DFT results

Sb₂SeTe₂, 2D form, two monolayers stacked with a 180° twist, tellurium above selenium by HSE06@PBE (remark: doubtful) -> EA 4.74 eV
platinum diselenide, 2D form, bilayer, parallel stacking, Se above subsurface Se by DFT (LDA) -> EA 4.77 eV
molybdenum ditelluride, 2D form, two monolayers stacked with a 180° twist, tellurium above molybdenum by HSE06@PBE -> EA 3.51 eV
gallium(II) sulfide, 2D form by PBE+D3 -> EA 3.79 eV
MoSSe, 2D form, two monolayers stacked with a 180° twist, sulfur over hollow sites by DFT-r2SCAN (remark: doubtful) -> EA 3.72 eV
gallium selenide, 2D form, two monolayers stacked with a 180° twist, selenium over hollow sites by r2SCAN+D3(BJ) -> EA 3.76 eV
ordered InSe₀.₅S₀.₅, 2D form, two monolayers stacked with a 180° twist, selenium above indium by HSE06@PBE (remark: doubtful) -> EA 4.61 eV
InGaS2, sheet, two layers, parallel, S over In by DFT-HSE06 (remark: doubtful) -> EA 4.42 eV
HgGeSe2, sheet by DFT-PBEsol (remark: doubtful) -> EA 5.40 eV
BiSbSe₂Te, 2D form by PBE+D3(BJ) -> EA 4.64 eV
tin diselenide, 2D form, 2L, parallel orientation, Se eclipsing Se by HSE06@PBE -> EA 5.06 eV
molybdenum diselenide, 2D form, two monolayers stacked with a 180° twist, selenium above molybdenum by PBE+D2 -> EA 3.97 eV
WSSe, 2D form, two monolayers stacked with a 180° twist, selenium above sulfur by DFT-r2SCAN (remark: doubtful) -> EA 4.68 eV
platinum dioxide, 2D form, 2L, parallel orientation, O eclipsing O by rSCAN -> EA 5.56 eV
VPO₃, 2D form by r2SCAN+rVV10 (remark: doubtful: a missing or small moment may come from starting with too little spin, or none) -> EA 4.97 eV
WS2, sheet, two layers, turned 180°, S over W by PBE+D3(BJ) -> EA 3.88 eV
gallium telluride, 2D form by DFT (LDA) -> EA 4.11 eV
WSeTe, 2D form, two monolayers stacked with a 180° twist, tellurium above selenium by vdW-DF (remark: doubtful) -> EA 4.79 eV
BiSbSTe₂, 2D form, 2L, parallel, top-layer Te over bottom-layer Sb by r2SCAN+rVV10 (remark: doubtful) -> EA 5.50 eV
indium monoselenide, 2D form, two monolayers stacked with a 180° twist, selenium above indium by PBE+D3(BJ) -> EA 4.60 eV
ordered In₀.₅Ga₀.₅Se₀.₅Te₀.₅, 2D form, 2L, θ = 0°, Se-over-hollow registry by PBE+D3(BJ) (remark: doubtful) -> EA 4.58 eV
InTe, sheet, two layers, parallel, Te over In by PBE+D3(BJ) -> EA 4.03 eV
SrPbPI, sheet by DFT (LDA) (remark: doubtful) -> EA 5.07 eV
MoSeTe, sheet, two layers, turned 180°, Te over Se by PBE+D3(BJ) (remark: doubtful) -> EA 4.70 eV
GeBiSbS4, sheet by DFT (LDA) (remark: doubtful) -> EA 6.25 eV
Bi₂MnTe₄, 2D form by vdW-DF-cx -> EA 3.88 eV
BiSbSeTe₂, 2D form, 2L, parallel, top-layer Te over bottom-layer Se by r2SCAN+rVV10 (remark: doubtful) -> EA 4.37 eV
boron nitride, 2D form by DFT-HSE06 (remark: doubtful: the step to a band edge, which was taken from another method's bands, may not hold here) -> EA 0.95 eV
HfS2, sheet, two layers, parallel, S over Hf by HSE06@PBE -> EA 4.93 eV
BiSbS₃, 2D form, two monolayers stacked with a 180° twist, sulfur above bismuth by DFT (LDA) (remark: doubtful) -> EA 5.36 eV
ordered In₀.₅Ga₀.₅Se, 2D form by PBEsol+D3(BJ) (remark: doubtful) -> EA 4.14 eV
Sc₂SeTe₂, 2D form, two monolayers stacked with a 180° twist, tellurium above selenium by HSE03 (remark: doubtful) -> EA 4.67 eV